crystal; case; functional; remark; formation plus migration energy for long-range diffusion, from the lowest-energy site, charge state +1 [eV]
H_i in low-density a-InGaZnO4 (ρ = 4.75 g/cm³); simulation cell of 168 atoms, sample ID 7, Fermi level at the conduction band bottom, energies vs. ½H2; r²SCAN; "a learned potential made the glass; the activation energy is too high, to judge by measurements"; 0.43